LDA run on trigonal Fe2Al (space group P-3m1, trigonal) finished: volume per atom = 11.3 Å³ per atom
r²SCAN+SOC run on tetragonal RbAuS2 (space group P4/mbm, tetragonal) finished: volume per atom = 26.8 Å³ per atom
MACE-MPA-0 (machine-learned potential) run on SnGeSi4N8 (space group Pm) finished: volume per atom = 11.8 Å³ per atom
r²SCAN run on Ca6CuPtAu (space group P312) finished: volume per atom = 32.8 Å³ per atom
r²SCAN run on tetragonal VCrFe5 (space group I4mm, tetragonal) (remark: doubtful) finished: volume per atom = 11.8 Å³ per atom
PET-OMat-S (machine-learned potential) run on orthorhombic ReAu5 (space group Amm2, orthorhombic) finished: volume per atom = 17.4 Å³ per atom
HSE06 run on monoclinic AuInSSe (space group Cm, monoclinic) (remark: doubtful: this method may have relaxed the cell to another structure than the given one) finished: volume per atom = 28.0 Å³ per atom
r²SCAN run on monoclinic FeBi2F8 (space group C2/m, monoclinic) finished: volume per atom = 14.5 Å³ per atom